Simulation summary

Boltzmann equation in the hybrid HSE06, with K's mass set to 107.9 predicts that KAgV2Te2O12 (space group Cc, #9) (temperature: 300, mass of: K, mass: 107.9) has an average lattice thermal conductivity at 300 K from the Boltzmann transport equation (HSE06, mass of one element changed) of 1.22 W/mK, a κL along the highest-κL direction with one element's mass modified (BTE, HSE06, 300 K) of 1.33 W/mK, a lattice thermal conductivity along the least conductive direction at 300 K (BTE, HSE06, atomic mass of one element changed) of 1.07 W/mK, a κph along the most conductive direction divided by κph along the least conductive at 300 K (Peierls–Boltzmann equation, HSE06, one element's mass artificially changed) of 1.24, a mean lattice thermal conductivity κl at 300 K from HSE06 Boltzmann transport, with all elements monoisotopic and one assigned a different mass of 1.23 W/mK and a HSE06-BTE average phonon linewidth normalized by frequency at 300 K with mass substitution on one element of 4.25 %. Boltzmann equation in the hybrid HSE06, with Pb's mass set to 56 gives PbTi2O5 (space group Pbam, #55) (temperature: 300, mass of: Pb, mass: 56.0) an average lattice thermal conductivity at 300 K from the Boltzmann transport equation (HSE06, mass of one element changed) of 2.66 W/mK, a κL along the highest-κL direction with one element's mass modified (BTE, HSE06, 300 K) of 3.25 W/mK, a lattice thermal conductivity along the least conductive direction at 300 K (BTE, HSE06, atomic mass of one element changed) of 2.25 W/mK, a κph along the most conductive direction divided by κph along the least conductive at 300 K (Peierls–Boltzmann equation, HSE06, one element's mass artificially changed) of 1.45, a mean lattice thermal conductivity κl at 300 K from HSE06 Boltzmann transport, with all elements monoisotopic and one assigned a different mass of 2.67 W/mK and a HSE06-BTE average phonon linewidth normalized by frequency at 300 K with mass substitution on one element of 5.28 %. Boltzmann equation in the hybrid HSE06, with S's mass set to 79 gives Be2SeS (space group P-4m2, #115) (temperature: 300, grain: 20, mass of: S, mass: 79.0) an average lattice thermal conductivity at 300 K from the Boltzmann transport equation (HSE06, mass of one element changed) of 117.54 W/mK, a κL along the highest-κL direction with one element's mass modified (BTE, HSE06, 300 K) of 119.69 W/mK, a lattice thermal conductivity along the least conductive direction at 300 K (BTE, HSE06, atomic mass of one element changed) of 113.25 W/mK, a κph along the most conductive direction divided by κph along the least conductive at 300 K (Peierls–Boltzmann equation, HSE06, one element's mass artificially changed) of 1.06, a mean lattice thermal conductivity κl at 300 K from HSE06 Boltzmann transport, with all elements monoisotopic and one assigned a different mass of 228.35 W/mK and a HSE06-BTE average phonon linewidth normalized by frequency at 300 K with mass substitution on one element of 0.19 %. Boltzmann equation in the hybrid HSE06, with W's mass set to 140 gives ZnMn2WN4 (space group I-4, #82) (temperature: 300, mass of: W, mass: 140.0) (remark: without scattering by spins) an average lattice thermal conductivity at 300 K from the Boltzmann transport equation (HSE06, mass of one element changed) of 32.93 W/mK, a κL along the highest-κL direction with one element's mass modified (BTE, HSE06, 300 K) of 33.49 W/mK, a lattice thermal conductivity along the least conductive direction at 300 K (BTE, HSE06, atomic mass of one element changed) of 31.79 W/mK, a κph along the most conductive direction divided by κph along the least conductive at 300 K (Peierls–Boltzmann equation, HSE06, one element's mass artificially changed) of 1.05, a mean lattice thermal conductivity κl at 300 K from HSE06 Boltzmann transport, with all elements monoisotopic and one assigned a different mass of 34.16 W/mK and a κ_lat(300 K) along the a axis from the BTE with HSE06 force constants and mass substitution on one element of 33.49 W/mK.